Simulation summary

Al(C$_2$H$_5$)$_3$···F pre-reaction complex for gas-phase abstraction leading to Al(C$_2$H$_4$)(C$_2$H$_5$)$_2$ + HF, S = 1/2; ωB97X-D3(BJ); entropy change from the isolated reactants at 298 K and 1 bar: -107.5 J/(mol K); Al···F separation in the additional bonding contact between the reactants: 1.68 angstrom; MBO(Al–F) for the additional bond between reactants 1 and 2: 1.02; q$_{Hirshfeld}$ (first reactant fragment): 0.33 e; α minus β electron population on the first reactant's atoms: 0.98
interstitial chlorine just below the rhodium (110) surface, Cl areal density 1.6 nm⁻², energetically preferred site between 2.15 and 4.3 Å deep; BEEF-vdW on rescaled rev-vdW-DF2 geometries (remark: the same calculation in rev-vdW-DF2 missed its lab check on pure metals; metastable, as a structure with a displaced host atom lies over 1 eV lower); E$_{abs}$ of Cl (gas ref. HCl − 0.5 H$_2$, exothermic negative): 6.11 eV; ΔE relative to on-surface Cl: 7.33 eV
inward diffusive transport of O at the mixed Co–Si termination of CoSi$_2$(110), 9.9 at./nm² of adsorbed O (8 per simulation cell), weakest-bound atom migrating from the shallower (≤ 2.15 Å) to the deeper (2.15–4.3 Å) subsurface region, most stable site in each, others as surface spectators; BEEF-vdW on rescaled rev-vdW-DF2 geometries (remark: not checked against measurements; metastable, as a structure with a displaced host atom lies lower); overall electronic energy barrier (w/o ZPVE): 2.17 eV
LaCl$_3$ surface with (10$\bar{1}$0) orientation, reaction La* + 3 Cl* + HBr(g) → La vacancy + LaCl2Br(g) + HCl(g) at a top La atom (originally bonded to 8 Cl), A = 1.96 nm² per surface cell; ωB97M-V//r2SCAN+rVV10 (remark: r2SCAN+rVV10 missed its lab check on which materials etch); energy of the overall reaction per atom removed: 5.38 eV
monoclinic gallia, complex formed by Ge incorporated on the Ga sublattice and Zn incorporated on the Ga sublattice ($\mathrm{Ge_{Ga}}$–$\mathrm{Zn_{Ga}}$), charge +1, spin 1/2, on the Ga site with 4 O at a mean 1.84 Å and the Ga site with 4 O at a mean 1.84 Å, about C1 symmetry, nucleus: Ge with 4 O at 1.74 to 1.78 Å, part of the defect, 4.73 Å from the atom with the most spin; PBEsol on HSE06 geometries; germanium-73 quadrupole coupling constant (QCC): -18.4 MHz; spin density integrated over the atom's Voronoi cell: 0.000 electrons
gas-phase dissociative ionization e⁻ + InMe(OtBu) → InMe + OtBu⁺ (rearranged) + 2 e⁻; CCSD(T)//ωB97X-D3(BJ) (remark: not checked against measurements); 0 K thermochemical threshold energy: 7.93 eV
amorphous Ga-Zn oxide (Ga:Zn = 1:2), O atom (bonded to 4 Zn; 3.09 Å from the defect) at an O vacancy (charge +2; the missing O was bonded to 1 Ga and 2 Zn; nearest metals Zn at 1.9 Å, Ga at 2.2 Å, Zn at 2.6 Å, Ga at 3.2 Å and Ga at 3.9 Å); r2SCAN meta-GGA (remark: such values missed their lab check; a learned potential made the glass; includes a lasting rearrangement of the glass); C_Q(¹⁷O): 1.80 MHz; quadrupole asymmetry parameter η: 0.71
SiH3SiHSiH3 adsorbed on Co/Si-terminated CoSi(100) precovered with 2.6 acac per nm², 1.56 nm² cell, acac: acetylacetonate; r2SCAN+rVV10//rev-vdW-DF2 (remark: the same calculation in rev-vdW-DF2 missed its lab check on clean surfaces; the slab's lower magnetic state isn't used; the clean surface's cell may differ in width); change in adsorption energy relative to the clean surface (positive = weaker binding): 2.41 eV